GeSc4Te7 [P-3m1]; r2SCAN+rVV10; computed Eg (direct) 1.205 eV
bismuth orthoniobate [Cmmm]; DFT (PBE) (remark: doubtful: it includes the strain energy of another functional's geometry); E_form -1.9 eV per atom
B1 silver monochloride, +0.8% biaxial strain in the (111) plane; GFN1-xTB (tight binding); strain energy per atom 0.132 meV/atom; mean in-plane normal stress in the tension-positive convention 0.117 GPa
BaCaRu2O6 [Imm2]; SevenNet-0 (machine-learned potential) (remark: without LO-TO splitting); highest Γ-point phonon frequency 511 cm⁻¹
Cu3TaAs2I2 [Imm2]; DFT (r2SCAN) (remark: doubtful: it includes the strain energy of another functional's geometry); E_form 0.1 eV per atom
Zn4MgS4Se [R3m], +4.5% uniaxial strain along [0001]; DFT (PBE); mean atomic volume 22 Å³ per atom
NiCo2Si6 [I4/mmm], +0.8% biaxial strain in the (110) plane; GFN1-xTB (tight binding); strain energy per atom 0.788 meV/atom; mean in-plane normal stress in the tension-positive convention 1.068 GPa
ZrHfSe6, sheet, +3% biaxial strain in its plane; LDA+SOC (remark: doubtful); CBM depth below vacuum 5.1 eV